First-principles data

1. YLaGeSe (R3m, no. 160), phosphorus dopant on a germanium site, 1 out of 7: r2SCAN meta-GGA substitution energy -1.99 eV
2. SrCa4S5 (C2/m), neutral Ca vacancy (site 2 of 2), 30-atom cell: r²SCAN+D4 (remark: doubtful: the moment doesn't fit the electron count, so bands are partly filled on this k-mesh) computed widest gap near the Fermi level 2.872 eV, computed gap between filled and empty levels 0.000 eV
3. fergusonite yttrium orthovanadate, sodium dopant on an yttrium site, 1 out of 4: GAM (remark: doubtful) net spin moment of the cell 0.421 μB, largest spin moment on one atom 0.109 μB
4. MnCrY2O6 (010) (P21/c, no. 14), t_film = 11.3 Å: DFT (PBEsol) (remark: not the ground state) net magnetic moment 0.70 μB/atom
5. NiCo4RhIr2 (P4/mmm, no. 123), neutral missing iridium atom (next to 8 Co and 4 Ni), supercell size: 32 atoms: r2SCAN meta-GGA density of states within about 0.4 eV of the Fermi level 0.921 states/eV per atom, spin polarisation near the Fermi level -50.02 %, net spin moment of the cell 45.57 μB, largest spin moment on one atom 2.192 μB
6. ordered Hg0.5Zn0.5Te (110) (I-42d, no. 122), t_film = 13.4 Å: HSE12s electron affinity 3.87 eV
7. Sn3CeS8 (Pm-3m, no. 221): r2SCAN meta-GGA volume 22.6 Å³/atom
8. Pd5V3 (Cmmm, no. 65), neutral missing vanadium atom (next to 8 Pd and 4 V), supercell size: 32 atoms: PBEsol+DMFT (remark: doubtful: the result may owe much to the strain of another method's geometry) largest lasting moment of a d shell in the paramagnet 1.545 μB, largest instantaneous moment of a d shell 2.416 μB